Simulation summary

Calculations on a sheet of Sb2Te3 (space group R-3m) (1 layer) with PW91 yield an ionization energy of 4.08 eV. Calculations on Sn substituting for Al in In2AlGaP2As2 (space group Fmm2) (1 in 4) with AM05 (remark: doubtful: it includes the strain energy of another functional's geometry) yield a substitution energy of 1.46 eV. Calculations on a substitutional In impurity at the Sn site (site 2 of 3) in monoclinic ordered Sn1.5Ge1.5N4 (space group Pm) (1/6 substitution) with LDA yield a lattice constant a of 8.328 Å, a lattice constant b of 3.220 Å, a lattice constant c of 8.440 Å, a mean distance from the doped site to its 4 nearest neighbours of 2.058 Å and a change in volume per atom of 0.677 %. With PBEsol, we obtain for Si3Ge3N8 (space group Pm) a volume of 11.4 Å³/atom. With r2SCAN+D3(BJ), we obtain for orthorhombic NbMo3S8 (space group Pmm2) a lattice constant a of 3.214 Å, a lattice constant b of 12.18 Å and a lattice constant c of 5.572 Å. Calculations on a neutral Zr-on-Ti antisite in ZrTiN2 (space group P4/mmm) (under +1.5% of biaxial strain in the (001) plane, 32-atom cell) with PBEsol yield a density of states within about 0.4 eV of the Fermi level of 0.393 states/eV per atom. Calculations on a substitutional P impurity at the C site (site 2 of 2) in monoclinic TaNbC (space group Cm) (with 11.1% phosphorus) with PBEsol yield a density of states within about 0.4 eV of the Fermi level of 0.405 states/eV per atom. Calculations on Ga2AsBr (space group Pmn21) with MACE-MPA-0 (machine-learned potential) (remark: doubtful: it relaxed to a cell whose proportions differ from the given one's by over 8%) yield an elastic Debye temperature of 172.4 K. Calculations on orthorhombic Ti4Ta2MoWSi8 (space group Amm2) with r2SCAN yield a volume of 14.9 Å³/atom. Calculations on Si4GeC3 (space group P3m1) with rev-vdW-DF2 yield a density of states within about 0.4 eV of the Fermi level of 0.208 states/eV per atom. With PBE, we obtain for a substitutional Sc impurity at the Lu site in trigonal LaLuO3 (space group P3m1) (1/6 substitution) a substitution energy of 0.63 eV. With optB86b-vdW, we obtain for a sheet of HfZrS4 (space group C2/m) (2 layers) a calculated band gap of 1.02 eV.